the gas-phase reaction Ru(C6H6) + Si(OH)(NH2)3 → RuH(OSi(NH2)3)(C6H6) (second reactant: a molecular model of a silanol on nitride; surface modeled: silicon nitride) was studied in PBE0-D3(BJ)//ωB97X-D3(BJ) (ωB97X-V for some structures) (remark: not checked against measurements), where its reaction enthalpy at 298 K equals -145.4 kJ/mol.